DFT results

PtSSe (Se-Pt-S from the bottom) on SnS2 bilayer with the top layer displaced halfway from the AbC AcB toward the AbC BaC stacking, sites lettered from the bottom, anions in capitals, strained to a common lattice
functional: optB86b-vdW
remark: not checked against measurements
potential step ΔV (upper minus lower vacuum): -730.6 mV